Q: What does r2SCAN give for Sc8P3OS4 (R-3m)?
A: The electrons per atom (filled shells, S 3p) is 4.8 and the band centre from the Fermi level (filled shells, S 3p) is -5.27 eV.

Q: What does r²SCAN+rVV10 give for Cs3Na2CuAs2 (P63/mmc)?
A: The electrons per atom (filled shells, As 4p) is 4.7 and the band centre from the valence band top (filled shells, As 4p) is -1.08 eV.

Q: What does r2SCAN give for LaAu4Cd2 (I4/mmm)?
A: The electrons per atom (filled shells, Cd 4d) is 10 and the band centre from the Fermi level (filled shells, Cd 4d) is -9.34 eV.

Task: estimate the r2SCAN result for Dy3NiGaSe7 (P63).
Answer: electrons per atom (filled shells, Dy 5d) 1.8, electrons per atom (filled shells, Ni 3d) 8.5, band centre from the valence band top (filled shells, Ni 3d) -2.31 eV, electrons per atom (filled shells, Ga 4s) 1.0, band centre from the valence band top (filled shells, Ga 4s) -7.45 eV and electrons per atom (filled shells, Ga 4p) 1.8

Q: What does r²SCAN+rVV10 give for AsPSe4 (C2/c)?
A: The electrons per atom (filled shells, As 4s) is 1.9, the band centre from the valence band top (filled shells, As 4s) is -10.46 eV, the electrons per atom (filled shells, As 4p) is 2.7, the electrons per atom (filled shells, P 3p) is 3.0, the electrons per atom (filled shells, Se 4p) is 4.3 and the band centre from the valence band top (filled shells, Se 4p) is -2.75 eV.

Q: What does r²SCAN+rVV10 give for C12H12BF2N3O (P-1)?
A: The electrons per atom (filled shells, C 2p) is 2.7, the band centre from the valence band top (filled shells, C 2p) is -4.76 eV, the electrons per atom (filled shells, H 1s) is 0.7, the band centre from the valence band top (filled shells, H 1s) is -4.81 eV, the electrons per atom (filled shells, B 2p) is 1.0 and the band centre from the valence band top (filled shells, B 2p) is -6.88 eV.

Q: What does r²SCAN+U give for the cesium manganese palladium fluoride Cs4Mn2PdF12 (I4_1/amd)?
A: The electrons per atom (filled shells, Cs 5p) is 6.0, the band centre from the valence band top (filled shells, Cs 5p) is -6.37 eV, the electrons per atom (filled shells, Mn 3d) is 4.8, the band centre from the valence band top (filled shells, Mn 3d) is -3.76 eV, the electrons per atom (filled shells, Pd 4d) is 8.4 and the band centre from the valence band top (filled shells, Pd 4d) is -1.10 eV.

Task: estimate the r2SCAN result for the Sc-Mn-Cu-Ga compound ScMnCu4Ga2 (P4/mmm).
Answer: electrons per atom (filled shells, Sc 3d) 2.1, band centre from the Fermi level (filled shells, Sc 3d) -2.39 eV, electrons per atom (filled shells, Mn 3d) 5.6, band centre from the Fermi level (filled shells, Mn 3d) -3.14 eV, electrons per atom (filled shells, Cu 3d) 9.7 and band centre from the Fermi level (filled shells, Cu 3d) -3.51 eV

Task: estimate the r2SCAN result for the palladium gallium germanide Pd8Ga2Ge (C2/m).
Answer: electrons per atom (filled shells, Pd 4d) 9.3, band centre from the Fermi level (filled shells, Pd 4d) -2.83 eV, electrons per atom (filled shells, Ga 4s) 1.2, band centre from the Fermi level (filled shells, Ga 4s) -7.10 eV, electrons per atom (filled shells, Ga 4p) 2.0 and band centre from the Fermi level (filled shells, Ga 4p) -3.82 eV

Task: estimate the r2SCAN result for the nickel tin antimonide Ni7SnSb2 (I4/mmm).
Answer: electrons per atom (filled shells, Ni 3d) 9.0, band centre from the Fermi level (filled shells, Ni 3d) -1.91 eV, electrons per atom (filled shells, Sn 5s) 1.4, band centre from the Fermi level (filled shells, Sn 5s) -8.90 eV, electrons per atom (filled shells, Sn 5p) 3.1 and band centre from the Fermi level (filled shells, Sn 5p) -4.62 eV

Task: estimate the r²SCAN+rVV10 result for C6H4Cl2MnN2 (P21/c).
Answer: electrons per atom (filled shells, Mn 3d) 5.2, band centre from the valence band top (filled shells, Mn 3d) -2.02 eV, electrons per atom (filled shells, C 2p) 2.6, band centre from the valence band top (filled shells, C 2p) -5.68 eV, electrons per atom (filled shells, N 2p) 3.4 and band centre from the valence band top (filled shells, N 2p) -4.19 eV

Task: estimate the r²SCAN+rVV10 result for ScSiTe3 (P-31m).
Answer: electrons per atom (filled shells, Sc 3d) 1.6, band centre from the valence band top (filled shells, Sc 3d) -1.82 eV, electrons per atom (filled shells, Si 3p) 2.6, electrons per atom (filled shells, Te 5s) 1.8, band centre from the valence band top (filled shells, Te 5s) -10.61 eV and electrons per atom (filled shells, Te 5p) 4.4

Q: What does r2SCAN give for SrIrIn4 (Pmma)?
A: The electrons per atom (filled shells, Ir 5d) is 8.2, the band centre from the Fermi level (filled shells, Ir 5d) is -2.54 eV, the electrons per atom (filled shells, In 5s) is 1.2, the band centre from the Fermi level (filled shells, In 5s) is -5.60 eV, the electrons per atom (filled shells, In 5p) is 2.2 and the band centre from the Fermi level (filled shells, In 5p) is -3.00 eV.

Task: estimate the r2SCAN result for the titanium copper antimonide Ti5CuSb3 (P6_3/mcm).
Answer: electrons per atom (filled shells, Ti 3d) 3.1, band centre from the Fermi level (filled shells, Ti 3d) -1.68 eV, electrons per atom (filled shells, Cu 3d) 9.6, band centre from the Fermi level (filled shells, Cu 3d) -3.39 eV, electrons per atom (filled shells, Sb 5s) 1.5 and band centre from the Fermi level (filled shells, Sb 5s) -10.52 eV

Q: What does r²SCAN+U give for the sodium neptunium tantalum oxide NaNpTaO6 (P-31c)?
A: The electrons per atom (filled shells, O 2p) is 4.7 and the band centre from the valence band top (filled shells, O 2p) is -2.31 eV.

Q: What does r2SCAN give for the rubidium sodium tin fluoride RbNaSnF6 (P-31c)?
A: The electrons per atom (filled shells, F 2p) is 5.7 and the band centre from the valence band top (filled shells, F 2p) is -0.83 eV.

Q: What does r²SCAN+rVV10 give for C16H16Br2O4S2 (C2/c)?
A: The electrons per atom (filled shells, C 2p) is 2.7, the band centre from the valence band top (filled shells, C 2p) is -5.11 eV, the electrons per atom (filled shells, H 1s) is 0.7, the band centre from the valence band top (filled shells, H 1s) is -5.64 eV, the electrons per atom (filled shells, O 2p) is 4.5 and the band centre from the valence band top (filled shells, O 2p) is -4.01 eV.

Q: What does r2SCAN give for Zn2(BO3)Br (R-3c)?
A: The electrons per atom (filled shells, Br 4p) is 5.7 and the band centre from the valence band top (filled shells, Br 4p) is -0.74 eV.

Task: estimate the r²SCAN+U result for Co2VO3(PO4) (Cm).
Answer: electrons per atom (filled shells, Co 3d) 7.1, band centre from the valence band top (filled shells, Co 3d) -2.51 eV, electrons per atom (filled shells, V 3d) 2.9, band centre from the valence band top (filled shells, V 3d) -4.10 eV, electrons per atom (filled shells, P 3p) 1.0 and band centre from the valence band top (filled shells, P 3p) -5.98 eV

Q: What does r²SCAN+rVV10 give for Tl8S3I2 (C2/m)?
A: The electrons per atom (filled shells, Tl 6s) is 1.8, the band centre from the valence band top (filled shells, Tl 6s) is -4.56 eV, the electrons per atom (filled shells, Tl 6p) is 1.1, the electrons per atom (filled shells, S 3p) is 4.6, the band centre from the valence band top (filled shells, S 3p) is -1.90 eV and the electrons per atom (filled shells, I 5p) is 5.2.

Task: estimate the r²SCAN+rVV10 result for Sr2Mg2Sb3 (C2/m).
Answer: electrons per atom (filled shells, Sb 5s) 1.8, band centre from the valence band top (filled shells, Sb 5s) -9.02 eV, electrons per atom (filled shells, Sb 5p) 4.8 and band centre from the valence band top (filled shells, Sb 5p) -2.10 eV

Q: What does r2SCAN give for the Ag-In-Ga compound Ag3In8Ga (Pm-3m)?
A: The electrons per atom (filled shells, Ga 4s) is 1.1, the band centre from the Fermi level (filled shells, Ga 4s) is -6.53 eV, the electrons per atom (filled shells, Ga 4p) is 2.3 and the band centre from the Fermi level (filled shells, Ga 4p) is -3.64 eV.

Q: What does r²SCAN+rVV10 give for the Sr-Mg-Rh compound Sr2MgRh (R3m)?
A: The electrons per atom (filled shells, Rh 4d) is 9.1 and the band centre from the Fermi level (filled shells, Rh 4d) is -1.75 eV.

Task: estimate the r2SCAN result for Sc3CSb (Cmcm).
Answer: electrons per atom (filled shells, Sb 5p) 3.9 and band centre from the Fermi level (filled shells, Sb 5p) -3.29 eV